Computed values

formula & space group & method & density of electronic states g(E) within roughly 0.2 eV on either side of the Fermi level [states/eV per atom] \\
\hline
InBNSb & P3m1 & WC & 0.211 \\